Computed values

When an O atom (bonded to 1 Ga and 2 Zn at 1.85 to 1.99 Å) in amorphous InGaZnO4 of low density (5.24 g/cm³) (defect-free, quenched sample 3) is calculated with LAK on r²SCAN geometries (remark: such values missed their lab check; a learned potential made the glass), the C_Q(¹⁷O) is 4.65 MHz.